## MgBeHg2Te4 (P3m1)
PBEsol results
remark: without LO-TO splitting
highest phonon wavenumber at q = 0 (without LO–TO splitting): 449 cm⁻¹